Calculated properties

Task: estimate the r2SCAN result for UNi₄P₂ (uranium nickel phosphide) (P4₂/mnm, tetragonal).
Answer: shortest Ni–P bond length 2.30 Å and shortest U–P bond length 2.79 Å

Q: What does r2SCAN+rVV10 give for Bi$_{3}$SbTe$_{6}$ (P2$_{1}$/m)?
A: The hole DOS mass m$_{dh}$ is 2.0 m0, the N$_{v}$ at room temperature is 7e+19 cm⁻³ and the energy offset between the first and second valence bands is 0.04 eV.

Q: What does r2SCAN give for SnInMg$_{6}$ (P4/mmm) (remark: metallic, and in good metals electrons carry most of the heat)?
A: The carrier thermal conductivity at room temperature according to the Wiedemann–Franz law is 92 W/(m·K), the ratio of bulk to shear moduli (K/G) is 1.81, the longitudinal sound velocity v$_{L}$ is 4.77 km/s, the shear wave velocity is 2.69 km/s, the average sound velocity is 2.99 km/s, the Debye temperature T$_{D}$ is 317 K and the κ$_{L}$,min is 0.72 W/(m·K).

Task: estimate the r2SCAN+rVV10 result for CrCu$_{2}$Rb$_{2}$Te$_{4}$ (C2/m).
Answer: main component V$_{zz}$ of the EFG tensor at Rb -3.22 ×10²¹ V/m², asymmetry parameter of the electric field gradient at Rb 0.12, magnitude of C$_{Q}$(Rb) 10.4 MHz, max. NQR freq. (Rb) 5.22 MHz, main component V$_{zz}$ of the EFG tensor at Cu 2.55 ×10²¹ V/m² and asymmetry parameter of the electric field gradient at Cu 0.95

Q: What does r2SCAN give for Al$_{2}$CuIrNi$_{2}$Ti$_{2}$ (P-4m2)?
A: The modulus of rigidity is 51.0 GPa, the elastic modulus is 140 GPa, the lateral contraction ratio ν is 0.37, the density is 8.20 g cm⁻³, the bulk modulus is 185 GPa and the universal anisotropic index is 6.7.

Q: What does r2SCAN give for Cu$_{2}$PtSc$_{3}$ (P-3m1)?
A: The second-order elastic constant C$_{11}$ is 177 GPa, the second-order elastic constant C$_{12}$ is 84.8 GPa, the second-order elastic constant C$_{13}$ is 78.1 GPa, the second-order elastic constant C$_{33}$ is 180 GPa, the second-order elastic constant C$_{44}$ is 40.6 GPa and the second-order elastic constant C$_{14}$ is -8.1 GPa.

Q: What does r2SCAN give for AuAgHf$_{4}$ (P4/mmm)?
A: The average volume per atom is 20 A^3/atom.

Q: What does r2SCAN give for Ti$_{2}$SrO$_{5}$ (C2)?
A: The per-atom electron population of the occupied Ti(3d) states is 2.0, the occupied Ti 3d band centre relative to the VBM is -3.36 eV, the per-atom electron population of the occupied O(2p) states is 5.0 and the occupied O 2p band centre relative to the VBM is -2.51 eV.

Q: What does r2SCAN with spin–orbit coupling give for Fe$_{8}$CrSc$_{3}$ (R3m)?
A: The anisotropy constant K is 0.28 MJ/m³, the E$_{MAE}$ is 0.033 meV per magnetic atom, the μ₀H_K is 0.84 T, the dimensionless magnetic hardness (κ) is 0.71, the upper bound on (BH)_max is 142 kJ/m³ and the spin contribution to the magnetization is 0.84 T.

Task: estimate the r2SCAN result for In$_{2}$Au$_{5}$ (C2/c).
Answer: DOS at E$_{F}$ 0.27 per eV per atom

Task: estimate the r2SCAN+U shifted to the HSE06 gap result for Mg(VO)$_{2}$(PO$_{4}$)$_{2}$·4H$_{2}$O (I4/m).
Answer: E$_{onset}$ (direct absorption, α = 1/μm) 4.15 eV, theoretical absorption threshold measured from the band-gap energy 0.29 eV, E$_{onset}$ (direct absorption, α = 10/μm) 6.82 eV, α$_{dir}$(589 nm) 0.00 per μm and ideal solar cell efficiency η (thickness L = 0.5 μm, direct absorption) 0.0 %

Q: What does r2SCAN give for AgCdF₄ (silver cadmium fluoride) (I4/mcm, tetragonal)?
A: The E$_{form}$ is -1.9 eV/atom.

Q: What does r2SCAN give for GaZn$_{2}$Mg (P4/mmm)?
A: The real part ε$_{1}$ of the complex permittivity for 633 nm light is -39 and the imaginary part of the dielectric constant at a wavelength of 633 nm is 36.

Q: What does r2SCAN give for Ag$_{4}$TeS$_{4}$ (I4/m)?
A: The 450 nm reflectance is 27 %, the 550 nm reflectance is 24 %, the 633 nm reflectance is 25 % and the 650 nm reflectance is 27 %.

Task: estimate the r2SCAN+rVV10 result for HgS$_{2}$O$_{6}$F$_{2}$ (P-3).
Answer: conduction-band effective mass 1.10 m0

Q: What does r2SCAN+rVV10 give for ReTl$_{2}$Br$_{2}$Cl$_{4}$ (I4/mmm)?
A: The mean Bader effective charge Q$_{B}$ of Tl is 0.78 e, the mean Bader effective charge Q$_{B}$ of Re is 1.70 e, the mean Bader effective charge Q$_{B}$ of Br is -0.48 e and the mean Bader effective charge Q$_{B}$ of Cl is -0.58 e.